Calculated properties

Compound; Symmetry; Case; experiment; Theory; Result
post-perovskite MgSiO3; -; -2% biaxial strain in the (001) plane; unstrained MgSiO3 (phase not stated): refractive index = 1.65 (at 589 nm); HSE06+BSE; "reflectance at 589 nm 8.557 %; refractive index at 589 nm 1.827"
Zn2AuGaSe4; Amm2; -; -; r²SCAN; "reflectance at 589 nm 23.75 %; refractive index at 589 nm 2.774; extinction coefficient at 589 nm 0.555; refractive index at 193 nm 2.238; extinction coefficient at 193 nm 2.030"